Computed values

At the rSCAN level, NaAuSe (F-43m) shows a volume of 22.4 Å³ per atom. At the DFT (r2SCAN) level, NiW3B4 (Cm) shows a volume of 10.0 Å³ per atom. According to DFT (PBEsol), LiVOsSn (F-43m) has a volume of 14.5 Å³ per atom. At the hybrid DFT (HSE06) level, Cd2Zn3O5 (R3m) shows a volume of 13.6 Å³ per atom.